DFT results

formula  symmetry  theory  result
triclinic RbHSeO3  P-1  diffusion Monte Carlo on cohesion (with LDA's fixed nodes)  cohesive energy by diffusion Monte Carlo 3.65 eV per atom
orthorhombic YPd4Au3  Pmma  revTPSS  formation energy -0.46 eV per atom